| Compound | Space group | System | Functional | Remark | Result |
|---|---|---|---|---|---|
| wolframite-type nickel tungstate | - | selenium-on-oxygen substitution (SeO) (next to 1 Ni and 2 W), 1 out of 16 | HSE06 | not the ground state | substitution energy E_sub 4.82 eV |
| Ga1 Mg6 O8 | #225 | neutral magnesium vacancy (VMg), relative to the pure elements, supercell of 30 atoms | r2SCAN-L | doubtful: it includes the strain energy of another functional's geometry | E_f 8.92 eV |
| (110)-oriented Hf4 N4 V1 surface | #87 | 4.9 Å thick layer | PBEsol | - | average DOS within approximately ±0.2 eV of the Fermi level 0.808 states/eV per atom |
| Bi1 Ca1 O6 Sb1 | #149 | - | HSE06 | - | mh* (harmonic average over directions) 3.910 m₀; formation energy referenced to the P-31m phases of CaBi2O6 and CaSb2O6 4.376 meV atom⁻¹ |